DFT results

crystal	system	theory	remark	transition level above valence band of amorphous In2O3 (0/-2) [eV]
interstitial-type O defect near the boundary of non-crystalline HfO2 on non-crystalline In2O3	1.1 Å into the amorphous In2O3 from interface 2, bonded to 2 In + 1 O at charge +2, bonded to 1 Hf + 3 In at charge -2	r2SCAN meta-GGA	one site in one model; the glass itself may hold the carrier; includes a wider rearrangement of the stack; the defect moves or rebonds away from this site; not converged with the cell's size; the same calculation in HSE06 missed its lab check	1.02